Compound & Symmetry & System & Method & Remark & Ionization potential (IP) [eV] \\
\hline
GaCd$_{2}$CuS$_{4}$(010) slab & Cm & 3.9 Å thick layer & r2SCAN & - & 5.40 \\
rocksalt SrPo(001) slab & - & 16.9 Å thick layer & HSE06 & - & 4.77 \\
PtSiS & Pca21 & (100) surface, 11.5 Å film & PBEsol & - & 5.11 \\
Pt6Ge3Si & Amm2 & (010) surface, 3.5 Å film & r²SCAN+SOC & - & 5.08 \\
ZnCaPH(11$\bar{2}$0) slab & R$\bar{3}$m & 4.0 Å thick layer & HSE06 & - & 4.88 \\
tetragonal antiperovskite Li$_{2}$HOCl & - & atomically thin sheet, 1L nanosheet & LDA & doubtful & 8.71 \\
Zn2Ge3O8 & - & (100) film, about 10 Å thick (on the ordered crystal's own axes) & vdW-DF3-opt2 & - & 6.88 \\
Hf$_{3}$S$_{5}$Te & P31m & atomically thin sheet, 1L nanosheet & r²SCAN+D3(BJ) & - & 6.15 \\
Mo$_{2}$S$_{3}$Te & P2/m & atomically thin sheet, 2 layers thick & r²SCAN+D3(BJ)+SOC & - & 4.56 \\
InGaTe3 & Cc & (010) surface, 12.8 Å film & r2SCAN & - & 5.47 \\
orthorhombic YLaO$_{3}$(100) slab & Pnma & 9.1 Å thick layer & r2SCAN & - & 5.40 \\
ZnLiNaO$_{2}$(100) slab & C2/m & 5.3 Å thick layer & r²SCAN+D3(BJ) & - & 3.92 \\
BiSbTe$_{3}$ & - & neutral Te vacancy (V$_{\mathrm{Te}}$) (next to 3 Bi and 3 Sb) in a sheet, 20-atom simulation cell & PBE0@PBE & doubtful & 5.15 \\
InSbO3 & - & sheet & sX-LDA & - & 6.40 \\
ZnBaOS(100) slab & Pca2$_{1}$ & 12.5 Å thick layer & HSE06 & - & 4.89 \\
CsTeSe$_{3}$(001) slab & P2$_{1}$/c & 19.6 Å thick layer & LDA & - & 4.07 \\
CuF$_{3}$ & - & neutral F vacancy (V$_{\mathrm{F}}$) in a sheet, 32-atom simulation cell & HISS & doubtful & 10.57 \\
ZnTlLiSe$_{2}$(010) slab & C2/m & 8.3 Å thick layer & LDA & - & 5.20 \\
ZnCd$_{3}$S$_{2}$Te$_{2}$(11$\bar{2}$0) slab & P3m1 & 6.4 Å thick layer & N12-SX & - & 5.98 \\
ZrSnO4 & C2/c & (110) surface, 9.2 Å film & LDA & - & 6.45 \\
Na$_{5}$H$_{4}$F(100) slab & C2/m & 9.7 Å thick layer & PBEsol & - & 3.82 \\
ZrHfSe$_{3}$Te & C2/m & atomically thin sheet, 1L nanosheet & r²SCAN+D3(BJ) & - & 5.49 \\
Cs2RbAsF6 & Fm-3m & (110) surface, 10.0 Å film & PBEsol & - & 5.03 \\
CuFrO$_{2}$(100) slab & Cmcm & 11.0 Å thick layer & r2SCAN & - & 3.61 \\
KNa2VSe4 & - & (100) film, about 11 Å thick (on the ordered crystal's own axes) & MS1 & - & 5.75 \\
Bi2Sb2Se3Te3 & P2/m & sheet, 2 layers & r2SCAN & - & 5.25 \\
TlRb$_{2}$Br$_{3}$(001) slab & Immm & 14.3 Å thick layer & HSE06 & - & 5.46 \\
ScTl5S4 & C2/m & sheet, 1 layer & rVV10 & - & 4.29 \\
PtNi$_{2}$F$_{8}$ & - & (001)-oriented film, approximately 8 Å thick, indexed in the unit cell of the ordered structure & HSE06 & not the ground state & 8.86 \\
Li$_{2}$O(311) slab & Fm$\bar{3}$m & 5.5 Å thick layer & LDA & - & 3.95 \\
CoLiRb$_{2}$Cl$_{6}$(11$\bar{2}$0) slab & P$\bar{3}$m1 & 13.7 Å thick layer & r²SCAN+rVV10 & - & 6.48 \\
CuBaPS$_{4}$(100) slab & I$\bar{4}$ & 13.5 Å thick layer & HISS & - & 6.08 \\